orthorhombic Ca7FePt24O48 in Cmmm was studied in r2SCAN, where its bulk modulus B0 equals 209 GPa.
Within r²SCAN+rVV10, rhombohedral CaGa2I6 in R3 is found to have a bulk modulus B0 of 11 GPa.
Within r2SCAN, hexagonal Nb36ZnGa17C18 in P-6m2 is found to have a bulk modulus B0 of 186 GPa.
orthorhombic Pd2Zn in Pnma was studied in r2SCAN, where its bulk modulus B0 equals 166 GPa.
Within r2SCAN, γ-LiAlSiO4 is found to have a bulk modulus B0 of 61 GPa.
trigonal LuSc2N3 in P-3m1 was studied in r2SCAN, where its bulk modulus B0 equals 203 GPa.
Within r2SCAN, tetragonal Pd4Cu3Si in I4/mmm is found to have a bulk modulus B0 of 182 GPa.
olivine-type MgMnGeO4 was studied in r²SCAN+U, where its bulk modulus B0 equals 121 GPa.
Within r2SCAN, orthorhombic YSc2Rh in Pnma is found to have a bulk modulus B0 of 70 GPa.
tetragonal Li2Sr3Sn5 in P4/mbm was studied in r2SCAN, where its bulk modulus B0 equals 36 GPa.
monoclinic Ca3Ga2P4 in C2/c was studied in r²SCAN+rVV10, where its bulk modulus B0 equals 62 GPa.
Within r2SCAN, orthorhombic CoPt15Se16 in Fmmm is found to have a bulk modulus B0 of 115 GPa.
tetragonal BeSiSb2 in I-42d was studied in r²SCAN+rVV10, where its bulk modulus B0 equals 64 GPa.
Within r²SCAN+rVV10, hexagonal titanium monotelluride (TiTe) in P63/mmc is found to have a bulk modulus B0 of 63 GPa.
triclinic Pb5Ti5O14 in P1 was studied in r²SCAN+U+rVV10, where its bulk modulus B0 equals 96 GPa.
tetragonal LaOsGe3 in I4mm was studied in r2SCAN, where its bulk modulus B0 equals 108 GPa.
tetragonal Th2Cu in I4/mcm was studied in r²SCAN+rVV10, where its bulk modulus B0 equals 79 GPa.
Within r2SCAN, spinel mercury chromium sulfide is found to have a bulk modulus B0 of 89 GPa.
cubic ordered Mg0.75Zn0.25S in Pm-3m was studied in r2SCAN, where its bulk modulus B0 equals 84 GPa.
orthorhombic ZrMnIr in Imma was studied in r2SCAN, where its bulk modulus B0 equals 181 GPa.
tetragonal LaMn2Si2 in I4/mmm was studied in r2SCAN, where its bulk modulus B0 equals 87 GPa.
Within r2SCAN, tetragonal CaScBi in P4/nmm is found to have a bulk modulus B0 of 46 GPa.
Within r²SCAN+U+rVV10, rhombohedral La2MgNiO6 in R-3 is found to have a bulk modulus B0 of 174 GPa.
Ba3Ag4Sn4 in Immm was studied in r2SCAN, where its bulk modulus B0 equals 45 GPa.
orthorhombic LiSrSb in Pnma was studied in r2SCAN, where its bulk modulus B0 equals 36 GPa.
Within r2SCAN, monoclinic Cs3YTe3 in C2/m is found to have a bulk modulus B0 of 12 GPa.
Mg5In in R32 was studied in r2SCAN, where its bulk modulus B0 equals 42 GPa.
Sr2LaO3 in Immm was studied in r2SCAN, where its bulk modulus B0 equals 106 GPa.
Zr15PoO32 in P1 was studied in r2SCAN, where its bulk modulus B0 equals 188 GPa.
Within r²SCAN+rVV10, Pt2Se3 in R-3m is found to have a bulk modulus B0 of 59 GPa.
Within r2SCAN, monoclinic Li5As4 in C2/m is found to have a bulk modulus B0 of 36 GPa.
orthorhombic TcAl6 in Cmcm was studied in LDA, where its bulk modulus B0 equals 118 GPa.